{"formula": "Ta2O2(SO4)3", "sg": "Pna21", "xc": "r2SCAN + SOC", "SOC-induced valence-band spin splitting [meV]": 0.00, "conduction-band spin splitting [meV]": 2}
{"formula": "Cs3K2AgSb2", "sg": "R-3m", "xc": "r2SCAN + SOC", "SOC-induced valence-band spin splitting [meV]": 0.00, "linear-in-k valence-band spin-splitting parameter [eV Å]": 0.00, "conduction-band spin splitting [meV]": 0.00, "spin-splitting coefficient α for conduction electrons [eV Å]": 0.00}
{"formula": "orthorhombic KTlHgSe2", "sg": "No. 49", "xc": "r2SCAN + SOC", "SOC-induced valence-band spin splitting [meV]": 0.00, "linear-in-k valence-band spin-splitting parameter [eV Å]": 0.00, "conduction-band spin splitting [meV]": 0.00, "spin-splitting coefficient α for conduction electrons [eV Å]": 0.00}
{"formula": "Li5TcO6", "sg": "C2/m", "xc": "r2SCAN + SOC", "SOC-induced valence-band spin splitting [meV]": 0.00, "linear-in-k valence-band spin-splitting parameter [eV Å]": 0.00, "conduction-band spin splitting [meV]": 0.00, "spin-splitting coefficient α for conduction electrons [eV Å]": 0.00}